{"compound": "SnF4 (001) surface", "system": "top Sn atom (originally bonded to 6 F) carrying 1 tfac (the surface has 1 F fewer; tfac = trifluoroacetylacetonate), lateral cell area of 1.65 nm²", "method": "r2SCAN+rVV10", "Bader partial charge on the tin atom [e]": 2.80, "overall QTAIM (Bader) charge of the ligands [e]": -0.52, "Δz(Sn), outward positive [Å]": 0.25, "shortest bond distance from the Sn atom to the surface [Å]": 2.10, "CN of Sn to the surface (remaining bonds, excluding ligands)": 4}